Computed values

With PBE, we obtain for AlB3N4 (P-6m2) a calculated bandgap energy of 3.38 eV.
With HSE06@PBE, we obtain for a sheet of SrBi2O4 (-0.75% biaxial strain in its plane) an ionization potential (IP) of 5.83 eV.
Calculations on InScAl2N4 (Pm) (on the lattice of InGaAl2N4) with PBE (remark: doubtful) yield a directionally averaged hole effective mass (harmonic mean) of 1.646 m0.
Calculations on WAs (I4_1md) (constrained to the TaAs lattice) with PET-OMAD-S (machine-learned potential) yield a bulk modulus B_0 of 154 GPa.
Calculations on Ba2Hf2Se3Te3 (P-6m2) (at 4 GPa) with PBE yield a volumetric change of -9.456 %.
Calculations on LaScBr4Cl2 (Pm) (+1.5% strain along the [001] axis, no transverse cell relaxation) with LDA yield an average electron effective mass of 1.76 m0.
Calculations on PbSnP2 (P3m1) with PBE+D3(BJ) yield a crystallographic density D_x of 5.324 g/cm3, an avg. NN distance r_NN of 2.564 angstrom, an a of 4.006 angstrom, a cell parameter along the c axis of 8.706 angstrom and a mean distance d_avg of the 4 nearest atoms from the Sn site of 2.553 angstrom.
With RPBE, we obtain for Li2AgSn (F-43m) (P = 5 GPa) a calculated bandgap energy of 0.00 eV.
With AM05, we obtain for Li4SnCO6 (C2) (P = 16 GPa) a volume of 9.0 Å^3/atom.
With PET-MAD-S 1.6 (machine-learned potential), we obtain for Ba2NbZrO6 (P4/mmm) a volume of 14.3 Å^3/atom.
Calculations on CoPdPt (I4mm) with EAM (force field) yield a bulk modulus B_0 of 238 GPa.
With PBEsol, we obtain for Cr4CN3 (Cmmm) an average DOS within approximately ±0.2 eV of the Fermi level of 0.725 states/eV per atom, a spin polarization P close to the Fermi level of 36.35 % and a maximum site-projected spin moment of 1.574 μB.
Calculations on SnSi5 (C2/m) with PET-MAD-S 1.6 (machine-learned potential) yield a volume of 22.3 Å^3/atom.
Calculations on HfTiNbN3 (P3m1) with PBE yield an average DOS within approximately ±0.2 eV of the Fermi level of 0.365 states/eV per atom.
Calculations on TlGaSeTe (Fmmm) with PBEsol yield an a of 6.605 angstrom, a cell length b of 11.40 angstrom, a cell parameter along the c axis of 11.73 angstrom, a crystallographic density D_x of 7.224 g/cm3 and an avg. NN distance r_NN of 2.711 angstrom.
With HSE06@PBE, we obtain for a sheet of GaSbSe2Te (in-plane strain: +4.5%, biaxial) (remark: doubtful) an ionization potential (IP) of 5.92 eV.